DFT results

[HISS] NbPdSi (space group Pnma), +2% uniaxial strain along [100], other dimensions held: density of states within about 0.4 eV of the Fermi level = 0.392 states/eV per atom, energy relative to the unstrained cell = 5.668 meV/atom, uniaxial stress, positive in tension = 5.957 GPa
[GGA-PBEsol] As₂BiNi₂Sb (space group P2₁), lattice fixed to that of Pt₂BiSbAs₂: density of states within about 0.4 eV of the Fermi level = 0.542 states/eV per atom